Calculated properties

At the DFT-PBEsol level, interphase-boundary diffusion of P along coincidence-matched Cu(111)/β-Si₃N₄(0001) (surface cell ratio 9:1, misorientation 0°, ε1 = -0.3% and ε2 = -0.3% in Si₃N₄) (remark: the same calculation in r2SCAN missed its lab check; an idealized interface; may depend on the cell's width) shows a migration barrier of the P interstitial or interstitialcy (along [-101]) of 1.51 eV and a migration barrier of the P interstitial or interstitialcy (along [1-21]) of 1.51 eV.